Simulation summary

Formula	Symmetry	Case	Theory	Result
trigonal GaInSeTe	#164	-	PBE+D3(BJ)	bulk modulus 27 GPa
orthorhombic iron monoboride	#62	-0.5% [001] uniaxial strain	MACE-MPA-0 (machine-learned potential)	strain energy per atom 0.228 meV per atom; uniaxial stress σ (positive in tension) -1.874 GPa
trigonal B2NP	#156	-	r²SCAN+D3(BJ)	lattice parameter along the a axis 2.700 angstrom; lattice parameter c 18.94 angstrom; density ρ 2.775 g/cm³; mean nearest-neighbor separation 1.684 angstrom
monoclinic Ni3PdSi4	#6	-1% [100] uniaxial strain	DFT (PBE)	lattice parameter along the a axis 5.259 angstrom; unit-cell edge length b 3.391 angstrom; lattice parameter c 5.793 angstrom; density ρ 6.346 g/cm³; mean nearest-neighbor separation 2.319 angstrom; d_min(Ni–first shell) 2.255 angstrom